[r²SCAN+rVV10] Cs₃LiU₂Te₆ (C2/m): states at the Fermi level per eV per atom of its element (U 6d) = 0.060, states at the Fermi level per eV per atom of its element (U 5f) = 0.96, states at the Fermi level per eV per atom of its element (Te 5s) = 0.004, states at the Fermi level per eV per atom of its element (Te 5p) = 0.066